DFT results

formula & system & functional & remark & ¹⁷O quadrupolar coupling constant C_Q [MHz] & EFG tensor asymmetry \\
\hline
amorphous InGaZnO_x (In/Ga/Zn molar ratio 10/1/1) & O atom (bonded to 3 In and 1 Zn; 3.09 Å from the defect) at interstitial H (charge -1; as H on metal; nearest metals Zn at 1.8 Å, In at 2.0 Å, In at 2.1 Å, Zn at 3.2 Å and In at 3.3 Å) & DFT-r2SCAN & such values missed their lab check; a learned potential made the glass; usually not the lowest form at this charge & -1.39 & 0.64 \\